DFT results

| Crystal | System | Theory | Remark | Result |
|---|---|---|---|---|
| gas-phase reaction Al(CH2CHCH2)(N(CH3)2)2 → Al(CH2CHCH)(N(CH3)2) + HN(CH3)2 | - | CCSD(T)//PBE0-D3(BJ) | the same calculation in ωB97M-V missed its lab check on main-group barriers; the saddle lies below the separated products | activation enthalpy at 298 K (one step) 154.9 kJ/mol |
| diffusion of subsurface O toward the Rh(111) surface | 1.8 O atoms/nm², from the lowest-energy site at a depth of 2.15–4.3 Å to the lowest-energy site within 2.15 Å below the surface | BEEF-vdW on rescaled rev-vdW-DF2 geometries | - | overall barrier (without zero-point energy) 1.65 eV |
| CO$_{2}$ adsorbed on OH-terminated amorphous InGaZnO$_{4}$ (6.9 OH nm⁻²) | molecularly adsorbed at 0.86 per nm² | r2SCAN+rVV10 | one small patch, and a learned potential made the glass; the surface is metastable, as it has a lower form; at best metastable, as a reacted form is lower in r2SCAN+rVV10; a bond of the surface opens | shortest bond from adsorbate O to surface Ga 1.88 Å; shortest bond from adsorbate C to surface O 1.38 Å; shortest hydrogen bond (O-H···O, from the surface's H to the acceptor) 1.78 Å; largest change in C-O bond length on adsorption 0.144 Å |
| gaseous Ru(NMe2)⁺ | quintet, cation of: (dimethylamido)ruthenium | B2GP-PLYP-D3(BJ)//ωB97X-D3(BJ) | the singlet is spin-contaminated, so the true gap may differ much; a ground state's spin is unsure | electronic energy of the singlet relative to the quintet -0.01 eV |
| gaseous OsOCl2 | name: dichlorooxoosmium | ωB97X-D3(BJ) | - | harmonic wavenumber (mode 1 of 6 in ascending order) 116 cm-1; harmonic wavenumber (mode 2 of 6 in ascending order) 172 cm-1; harmonic wavenumber (mode 3 of 6 in ascending order) 181 cm-1; harmonic wavenumber (mode 4 of 6 in ascending order) 426 cm-1; harmonic wavenumber (mode 5 of 6 in ascending order) 427 cm-1; harmonic wavenumber (mode 6 of 6 in ascending order) 1159 cm-1 |
| bare Cu(111) surface | C atom (bonded to 3 H and N; one of 3 alike) of intact adsorbed NMe3, surface coverage 1.14 nm⁻² | PBEsol ΔSCF on r2SCAN+rVV10 geometries | not checked against measurements | core-level C 1s binding-energy shift (relative to C bonded to 3 H and N in gaseous NMe3, after adding the adsorbate-free surface's work function) -0.78 eV |
| the gas-phase ion-pair formation e⁻ + RhCp(CO)(PH3) → RhCp(CO)⁻ + PH3⁺ + e⁻ | - | ωB97M-V//ωB97X-D3(BJ) | not checked against measurements | thermochemical threshold energy at 0 K 10.30 eV |
| β-Ga$_{2}$O$_{3}$ | magnesium dopant on a gallium site, charge +1, spin 1, on the Ga site with 6 O at a mean 2.00 Å, about C1 symmetry, nucleus: Ga with 4 O at 1.82 to 1.90 Å, 4.3 Å from the atom with the most spin, mean of 2 alike | HSE06 | - | net spin on the atom (in its Voronoi cell) -0.004 electrons; net s spin on the atom (in its PAW sphere) -0.002 electrons; net p spin on the atom (in its PAW sphere) -0.004 electrons; net d spin on the atom (in its PAW sphere) 0.002 electrons |
| Si_Ga + H near the interface of amorphous Al$_{2}$O$_{3}$ on amorphous InGa$_{3}$Zn$_{2}$O$_{8}$ | in the amorphous InGa$_{3}$Zn$_{2}$O$_{8}$, 2.0 Å away from interface 1 | r2SCAN | one site in one model; one charge is only metastable; the glass itself may hold the carrier; the passivant doesn't stay bonded at the defect; includes a wider rearrangement of the stack; its depth differs with its charge; the same calculation in HSE06 missed its lab check | transition level above valence band of amorphous InGa3Zn2O8 (+2/0) 2.07 eV |
| *CH$_{3}$O → *CH$_{3}$ + *O on the N/Ti-terminated TiN(100) facet | - | harmonic transition-state theory on RPBE//rev-vdW-DF2 | a structure isn't fully relaxed | log10 of the forward rate constant in s⁻¹ (200 °C) -8.0; log10 of the forward rate constant in s⁻¹ (300 °C) -4.3; log10 of the forward rate constant in s⁻¹ (400 °C) -1.7; log10 of the backward rate constant in s⁻¹ (300 °C, per site at unit coverages) -7.1 |
| bare (0001) surface of α-Al$_{2}$O$_{3}$ | surface Al atom (bonded to 3 O, and to Cl of the adsorbate; 0.5 Å above the adsorbate-free surface's top heavy atom) beside reacted SiCl4 (split into Cl3Si (on Al and O) and Cl (on Al)), surface coverage 0.73 nm⁻² | r2SCAN+rVV10 | other products may be lower | shortest bond length Al-O 1.75 Å; longest bond length Al-O 1.78 Å; bond length Al-Cl (to the adsorbate) 2.14 Å |
| amorphous In-Zn oxide (In:Zn = 1:1) | O atom (bonded to 3 In and 1 Zn; 2.62 Å from the defect) at interstitial H (charge -1; as H on metal; nearest metals Zn at 1.7 Å, In at 1.8 Å, Zn at 2.5 Å, In at 2.8 Å and Zn at 3.3 Å) | LAK on r2SCAN geometries | such values missed their lab check; a learned potential made the glass; usually not the lowest form at this charge | quadrupole coupling C_Q of ¹⁷O 1.33 MHz |